Formula & Case & Method & Remark & Partial charge of the reacting Co atom at the transition state from Bader analysis [e] & Partial charge of the reacting Mo atom at the transition state from Bader analysis [e] & Partial charge of the reacting Cl atom at the transition state from Bader analysis [e] \\
\hline
bare Co(0001) & reaction MoOCl4 → MoOCl3* + Cl*, 0.84 nm² cell & r²SCAN+rVV10 & its electronic state is in doubt & -0.08 & 1.53 & -0.57 \\